compound & symmetry & method & percent change in lattice parameter a per 1% change in volume & relative change in cell parameter c (%) for a relative volume change of 1% \\
\hline
tetragonal Mo$_5$B$_3$ & #140 & DFT-r2SCAN & 0.33 & 0.34 \\